Computed values

TiPSe in Immm, #71; PBEsol; θ$_D$ from elastic constants 540.3 K
CuAl$_4$ in R$\bar{3}$m, #166; SevenNet-l3i5 (machine-learned potential); volume 15.2 Å³ per atom
MoPtAl$_2$ in P4/mmm, #123; rev-vdW-DF2; volume 14.7 Å³ per atom
TiMo$_3$ in Fm$\bar{3}$m, #225; PET-OMAD-S (machine-learned potential); G$_H$ 59.05 GPa; Young's modulus (Voigt–Reuss–Hill average) 162.3 GPa; C$_{11}$ 334.9 GPa; C$_{12}$ 155.3 GPa; C$_{44}$ 44.35 GPa; Poisson's ratio from the Hill-averaged bulk and shear moduli 0.374
Li$_2$AgBiI$_6$ in R3, #146; PBEsol+D3(BJ); average electron effective mass 0.68 m₀
Sr$_4$SSe$_3$ in P4/mmm, #123; SevenNet-l3i5 (machine-learned potential); G$_H$ 22.24 GPa; Young's modulus (Voigt–Reuss–Hill average) 56.98 GPa; C$_{11}$ 71.48 GPa; C$_{12}$ 38.27 GPa; C$_{13}$ 20.51 GPa; C$_{33}$ 88.97 GPa
Co$_2$NiGe$_2$ in R3m, #160, uniaxial strain ε = -0.8% along [11$\bar{2}$0]; PBEsol; calculated bandgap energy 0.00 eV
SnGe$_3$ in P3m1, #156, uniaxial strain ε = -3% along [11$\bar{2}$0]; r²SCAN-L; electronic density of states near the Fermi level (within about 0.2 eV) 0.067 states/eV per atom; ΔE vs. the undeformed cell 8.483 meV/atom; σ$_{uniaxial}$ (tensile > 0) -3.157 GPa
CrAu3 in Pm-3m; PBEsol+DMFT; max. long-lived d moment (PM state) 4.529 μB; maximum equal-time d-shell moment 4.584 μB
TaNbCo$_2$Si$_2$ in P$\bar{4}$m2, #115; DD-r²SCANH; calculated bandgap energy 1.45 eV
Sr$_2$PdZn in R3m, #160; HSE06; softest optical mode frequency at q = 0 (negative if unstable) 69.35 cm⁻¹
Sc$_2$NiZn in Cmmm, #65; PBEsol; electronic density of states near the Fermi level (within about 0.4 eV) 0.705 states/eV per atom